DFT results

r²SCAN+rVV10 gives Na2AgAlP2 (space group Ibam) a density of 3.47 g/cm³, an energy above competing phases of -8 meV/atom and a cohesive energy of 3.25 eV/atom.

r²SCAN predicts that Ba2CdBr6 (space group P21/c) has a shear modulus of 9 GPa and a Young's modulus of 25 GPa.